{"formula": "baddeleyite-type hafnia", "case": "F substitutional on O (FO), at the O site with 3 Hf neighbors (average distance 2.08 Å), spin moment 0 μB in the +1 charge state and 1 μB in the 0 charge state", "xc": "HSE06 + one-dimensional multiphonon theory", "remark": "from an extrapolated curve; near or past the s-wave limit, so it only shows fast capture; such values missed their lab check badly, and real capture can be far faster", "direct multiphonon capture cross-section at 300 K (electron capture at charge +1) [cm²]": 3.4e-14, "direct multiphonon capture cross-section at 150 K (electron capture at charge +1) [cm²]": 1.7e-14, "direct multiphonon capture cross-section at 450 K (electron capture at charge +1) [cm²]": 4.9e-14, "direct multiphonon capture coefficient at 300 K (electron capture at charge +1) [cm³/s]": 3.2e-07, "activation energy of the capture cross-section near 300 K (electron capture at charge +1) [eV]": 0.03}